Calculated properties

crystal; symmetry; theory; theoretical density [g/cm3]; average nearest-neighbour interatomic distance [Å]; unit-cell edge length a [Å]; unit-cell parameter b [Å]; c-axis lattice parameter [Å]; mean bond length between the Tl site and its 8 nearest neighbours [Å]
TlAuS2; Cmcm, #63; HSE06; 6.272; 2.568; 4.958; 14.26; 6.974; 3.381